Compound	Symmetry	Case	Theory	Remark	Result
trigonal copper gallium diselenide	No. 156	-	DFT-r2SCAN	-	DOS within ~0.2 eV of E_F 0.135 states/eV per atom
monoclinic SnMoS4	No. 8	same cell size and shape as SnMoSe4	r2SCAN+rVV10	-	DOS within ~0.2 eV of E_F 0.296 states/eV per atom
trigonal In2GaTe3	No. 164	biaxial ε_∥ = +1%, (0001) plane	DFT-r2SCAN	-	DOS within ~0.2 eV of E_F 0.389 states/eV per atom; ħω_p (directional average) 5.038 eV; ħω_p,ab 5.061 eV; ρ × λ (directional average) 16.80 10⁻¹⁶ Ω m²; ab-plane ρ × λ 16.41 10⁻¹⁶ Ω m²; ρλ product along [001] 17.63 10⁻¹⁶ Ω m²
SrAgSn	P63/mmc	-	optB86b-vdW	doubtful	DOS within ~0.2 eV of E_F 0.724 states/eV per atom
orthorhombic Sc2CuAl	No. 38	-	LDA (VWN)	-	DOS within ~0.2 eV of E_F 0.962 states/eV per atom; average electron speed at the Fermi level 2.560 10⁵ m/s
tetragonal SrCo2As2	No. 139	-	PBEsol+SOC	-	DOS within ~0.2 eV of E_F 0.635 states/eV per atom; largest atomic spin magnetic moment 0.560 μ_B; maximum on-site orbital magnetic moment (absolute value) 0.024 μ_B
cubic Ni3SnN	No. 221	-	LAK	-	DOS within ~0.2 eV of E_F 0.622 states/eV per atom
TaTiNb4Si4	P4/m	-	rev-vdW-DF2	-	DOS within ~0.2 eV of E_F 0.548 states/eV per atom
orthorhombic WCuAl	No. 74	-	DFT-r2SCAN	-	DOS within ~0.2 eV of E_F 0.287 states/eV per atom; ħω_p (directional average) 3.269 eV; ρ × λ (directional average) 23.20 10⁻¹⁶ Ω m²
tetragonal Ti5Ru3	No. 123	-	vdW-DF3-opt1	-	DOS within ~0.2 eV of E_F 0.694 states/eV per atom
rhombohedral Ba2Pt3	No. 166	-	DFT-r2SCAN	-	DOS within ~0.2 eV of E_F 0.413 states/eV per atom
cubic Zr3Zn	No. 221	-	DFT-PBEsol	-	DOS within ~0.2 eV of E_F 0.902 states/eV per atom; arithmetic mean of the Voigt and Reuss shear moduli 49.35 GPa; Young's modulus (Voigt–Reuss–Hill average) 127.7 GPa; elastic stiffness constant C11 148.9 GPa; elastic stiffness constant C12 79.95 GPa; elastic stiffness constant C44 62.75 GPa
CdSc3O	Pm-3m	-	DFT-r2SCAN	-	DOS within ~0.2 eV of E_F 0.456 states/eV per atom
tetragonal NbSi4C5	No. 82	-	LAK	-	DOS within ~0.2 eV of E_F 0.367 states/eV per atom
tetragonal Ru3Al5	No. 107	-	DFT-HSE06	-	DOS within ~0.2 eV of E_F 0.230 states/eV per atom
orthorhombic Y4NS3	No. 65	-	DFT (LDA)	-	DOS within ~0.2 eV of E_F 0.315 states/eV per atom